Computed values

With r2SCAN+rVV10, we obtain for monoclinic Ca1 N10 Si7 (space group Pc) a mass per unit volume of 2.96 g/cm^3, a decomposition energy (negative if stable) of 60 meV per atom and a cohesion energy of 5.99 eV per atom.

With r2SCAN, with independent particles, we obtain for monoclinic Ga3 Pd1 Sm2 (space group Cm) an imaginary refractive index k of the film at 248 nm of 2.48 and a real part of the film's complex refractive index at 248 nm of 1.64.